beta-Si3N4 (10-10) (clean surface), surface Si atom (bonded to 3 N, and to N of the adsorbate; 0.2 Å above the adsorbate-free surface's top heavy atom) beside intact adsorbed NH3, 0.76 nm⁻² coverage | PBEsol ΔSCF on r2SCAN+rVV10 geometries (remark: its lab check passed, but had no case like this) | EB(Si 2p3/2) (adsorbate-free surface E_vac = 0, calibrated to one experimental line): 108.17 eV | ΔBE(Si 2p3/2) vs. the substrate peak: 0.90 eV
amorphous phase of ZrSiO4, reaction Si-O + H2 → Si-H + H-O of one molecule with one Si-O bond, typical-bond average, N = 3 | rev-vdW-DF2 on r2SCAN+rVV10 geometries (remark: the same calculation in r2SCAN+rVV10 missed its lab check on reaction energies; a learned potential made the glass; the search is unsure in glasses with a metal; at some sites the attacked bond doesn't fully break) | net reaction energy E_rxn (reference: molecule in vacuum and empty glass matrix, negative values favorable): 1.83 eV
the gas-phase abstraction Si(CH3)3(N(CH3)2) + Cl → Si(CH2)(CH3)2(N(CH3)2) + HCl | r2SCAN-D4//ωB97X-D3(BJ) (remark: the same calculation in ωB97M-V missed its lab check on activation energies; the saddle lies below the separated products) | doublet TS enthalpy relative to isolated reactants (T = 298 K): -64.1 kJ mol⁻¹
an extra Sr atom in amorphous Si2N2O, charge +2, Fermi level at mid-gap, mean over cells' lowest sites | DD-PBE0 on r2SCAN geometries (remark: not checked against measurements; a learned potential made the glass; the guest binds to a flaw of the glass in some cells) | solution energy referenced to the isolated Sr atom: -3.51 eV
H interstitial in amorphous In-Ga-Sn-O (In:Ga:Sn = 4:1:1), 155-atom cell, configuration 4, Fermi energy at the conduction band edge, ½H2 reference | HSE06 hybrid DFT (remark: a learned potential made the glass; not checked against measurements; includes a lasting rearrangement of the glass) | minimum formation energy across sites in the -1 charge state (O–H configuration with two electrons trapped nearby): 0.52 eV
hydroxylated α-cristobalite SiO2(101) (4.9 OH/nm², single silanols), etch step (*O)SiF3 + HF(g) + NH3(g) → *OH + NH3(g) + SiF4(g) (HF breaking the last Si-O back bond, with NH3 as the proton's relay), lateral cell size: 1.63 nm² | HSE06-D3(BJ)//r2SCAN+rVV10 with a ωB97M-V cluster correction (remark: r2SCAN+rVV10 missed its lab check on barriers; a barrierless path may exist; a higher saddle may lie on the way; a lower path may exist; the saddle covers only a later part of the step; the saddle covers only part of the step) | ΔE‡_rev (from an intermediate): 0.45 eV
reaction Ir(C2H4)2(acac)* → Ir(C2H4)(acac)* + C2H4* on Ir(211) precovered with 4.4 Al per nm², 1.82 nm² cell, acac: acetylacetonate | harmonic transition-state theory on RPBE//rev-vdW-DF2 (remark: an adsorbed state may be short-lived; DFT didn't follow the whole path; may be too fast, as any rise to the separated fragments isn't counted) | log10(kf/s⁻¹) at 200 °C: 7.3 | log10(kf/s⁻¹) at 300 °C: 8.5 | log10(kf/s⁻¹) at 400 °C: 9.4
conversion of [Ge(C3H2O4)(OH)3(H2O)]⁻ by C3H4O4 into [Ge(C3H2O4)2(OH)(H2O)]⁻ plus 2 H2O in aqueous solution, ligand, in any protonation state: malonate | PBE0-D3(BJ)/SMD//B3LYP-D4 with no outer waters (remark: not checked against measurements, and ωB97M-V/SMD's mean absolute error on binding constants is 9.3 log units) | decimal logarithm of the equilibrium constant K at 25 °C: 6.5